formula & symmetry & system & functional & remark & formation energy [eV] \\
\hline
HfO₆Pt₂ & P3̄1m, No. 162 & neutral V_Pt, 27-atom cell, from the pure elements & r²SCAN+D3(BJ) & - & 5.1 \\
Al₂C₃Ti₄W & R3m, No. 160 & neutral W_Al (next to 6 Al and 6 Ti), 40-atom cell, from the pure elements & PBEsol & - & 2.4 \\
As₂Rb₃ & C2/c, No. 15 & neutral Liᵢ, 30-atom cell, As-rich & r2SCAN & - & -0.2 \\
MoS₆WZr & - & neutral Mo_S (next to 2 Mo and 1 W) in a sheet, 27-atom cell, from the pure elements & MACE-MPA-0 (machine-learned potential) & - & 3.7 \\
Co5NiS8 & I-4m2 & neutral Ni-on-S antisite (next to 3 Co and 1 Ni), 28-atom cell, from the pure elements & r2SCAN & - & 3.5 \\
HfO₄V & P2/c, No. 13 & neutral Vac_O (4-fold site), 24-atom cell, from the pure elements & r²SCAN+D3(BJ) & doubtful: it includes the strain energy of another functional's geometry & 5.3 \\
Au₂Ga₂Sr & P4/nmm, No. 129 & neutral V_Ga (5-fold site), 30-atom cell, from the pure elements & HSE06 & doubtful: it includes the strain energy of another functional's geometry & 1.0 \\
MnPRb & P4/nmm, No. 129 & neutral V_P, 24-atom cell, from the pure elements & LDA & doubtful: it includes the strain energy of another functional's geometry & 3.8 \\
C₂InMgZr₄ & P6̄m2, No. 187 & neutral V_In, 32-atom cell, from the pure elements & MACE-MPA-0 (machine-learned potential) & - & 2.1 \\
ThS₂ (thorium(IV) sulfide) & Fm3̄m, No. 225 & neutral V_Th, 48-atom cell, S-rich & N12 & - & 5.2 \\
Sn2S3 & - & neutral Sn-on-S antisite (3-fold site) in a sheet, 30-atom cell, S-rich & HSE06 & - & 3.3 \\
PdTe₄Ti & P3̄m1, No. 164 & neutral Ti_Pd, 24-atom cell, from the pure elements & rVV10 & - & -0.7 \\
ordered MoSe₀.₂₅Te₁.₇₅ & Cm, No. 8 & neutral V_Mo (site 4 of 4), 24-atom cell, from the pure elements & rVV10 & - & 2.8 \\
K₂PdF₄ (potassium tetrafluoropalladate(II)) & P4/mmm, No. 123 & neutral V_Pd, 28-atom cell, from the pure elements & r²SCAN+D3(BJ) & doubtful: it includes the strain energy of another functional's geometry & 4.3 \\
AuPd₁₅Sn₄ & P4/mmm, No. 123 & neutral Pd_Sn (site 2 of 2), 40-atom cell, from the pure elements & PET-MAD-S 1.6 (machine-learned potential) & - & 1.8 \\
grattarolaite (Fe₃O₇P) & - & neutral V_O (3-fold site), 33-atom cell, from the pure elements & r2SCAN & not the ground state & 3.6 \\
Mo₃S₅Se₃V & Pm, No. 6 & neutral Vac_Se (site 1 of 3), 24-atom cell, from the pure elements & rVV10 & - & 2.6 \\
gersdorffite (nickel sulfarsenide) & P2₁3, No. 198 & neutral Ni_As, 24-atom cell, from the pure elements & rVV10 & doubtful: it includes the strain energy of another functional's geometry & 1.3 \\
Ba₄P₂S & I4₁/amd, No. 141 & neutral Fᵢ, 28-atom cell, from the pure elements & AM05 & doubtful: it includes the strain energy of another functional's geometry & -3.7 \\
MoNi₇ & P6̄m2, No. 187 & neutral V_Ni (site 1 of 3), 24-atom cell, Mo-rich & optB86b-vdW & doubtful: it includes the strain energy of another functional's geometry & 1.4 \\
SSb₆Te₈ & Cm, No. 8 & neutral V_Te (site 1 of 5), 30-atom cell, from the pure elements & r²SCAN+D3(BJ) & - & 1.5 \\
IrLa₂Ni₃Sn₄ & P4̄m2, No. 115 & neutral V_La, 30-atom cell, from the pure elements & PET-OMat-S (machine-learned potential) & - & 3.9 \\
Se₅Y₆Zn & C2/m, No. 12 & neutral Znᵢ, 36-atom cell, from the pure elements & r²SCAN+SOC & doubtful: it includes the strain energy of another functional's geometry & 3.0 \\
In4P3Sb & R3m & neutral Sb vacancy, 32-atom cell, from the pure elements & SevenNet-l3i5 (machine-learned potential) & - & 0.9 \\